First-principles data

With HSE, we obtain for AlFe3InSi3 in #2 an average bond length from In to its 13 closest atoms of 2.792 Å.